Formula	Space group	Case	Functional	Theoretical direct band gap [eV]
AgBGeSe₄	I-4	-	vdW-DF2	0.920
α-carbon tetrafluoride	-	4 GPa	r2SCAN0	14.01